First-principles data

WRh₃ intermetallic [No. 221] was studied in HSE06, where its density of states within about 0.2 eV of the Fermi level equals 0.510 states/eV per atom and its mean Fermi velocity equals 5.035 10⁵ m/s.
Within HSE06, La2Cr2CSi2 [I4/mmm] (at 4 GPa) is found to have a density of states within about 0.2 eV of the Fermi level of 0.422 states/eV per atom.
B2 TiRu [Pm-3m] was studied in PBEsol, where its density of states within about 0.2 eV of the Fermi level equals 0.262 states/eV per atom, its mean Fermi velocity equals 6.890 10⁵ m/s, its shear modulus (Hill average) equals 116.9 GPa, its Young's modulus (Hill average) equals 300.9 GPa, its elastic constant C11 equals 452.4 GPa and its elastic constant C12 equals 126.3 GPa.
Within LDA, Sc₅In₃ intermetallic [No. 65] is found to have a density of states within about 0.2 eV of the Fermi level of 1.352 states/eV per atom.
TaIr [Pnma] was studied in LDA, where its density of states within about 0.2 eV of the Fermi level equals 0.470 states/eV per atom.
FeNiSn intermetallic [No. 216] was studied in WC, where its density of states within about 0.2 eV of the Fermi level equals 1.707 states/eV per atom, its mean Fermi velocity equals 1.766 10⁵ m/s, its spin polarisation near the Fermi level equals -76.05 % and its largest spin moment on one atom equals 2.822 μB.
Within r²SCAN, C15 uranium dialuminide (+1% uniaxial strain along [001]) is found to have a density of states within about 0.2 eV of the Fermi level of 1.400 states/eV per atom, a spin polarisation near the Fermi level of 59.55 % and a largest spin moment on one atom of 2.536 μB.
Within HSE06, Au₂InBi intermetallic [No. 123] (-2.25% uniaxial strain along [100], other dimensions held) (remark: doubtful: the k-mesh, or the interpolation on it, may be too coarse) is found to have a density of states within about 0.2 eV of the Fermi level of 0.413 states/eV per atom, a mean Fermi velocity of 9.818 10⁵ m/s, an energy relative to the unstrained cell of 2.020 meV/atom and a uniaxial stress, positive in tension of -1.336 GPa.
Within GFN1-xTB (tight binding), 1T-NbS2 [P-3m1] (at 1 GPa) is found to have a density of states within about 0.2 eV of the Fermi level of 1.086 states/eV per atom and a mean Fermi velocity of 2.145 10⁵ m/s.
MnAl [Pm-3m] (+2.4% biaxial strain in the (001) plane, other dimensions held) was studied in LDA (VWN), where its density of states within about 0.2 eV of the Fermi level equals 1.093 states/eV per atom, its mean Fermi velocity equals 2.525 10⁵ m/s, its spin polarisation near the Fermi level equals -80.70 % and its largest spin moment on one atom equals 1.844 μB. When unstrained MnAl (τ, P4/mmm) is measured, the ordered moment is 1.94 μB (for Mn).
Within mBEEF, Sc2InSe [R3m] (on the lattice of Sc2InS) is found to have a density of states within about 0.2 eV of the Fermi level of 0.597 states/eV per atom and a mean Fermi velocity of 3.565 10⁵ m/s.
Within PBEsol, ordered In₀.₈Ga₀.₂P [No. 166] (on the lattice of In4GaAs5) (remark: doubtful) is found to have a density of states within about 0.2 eV of the Fermi level of 0.555 states/eV per atom.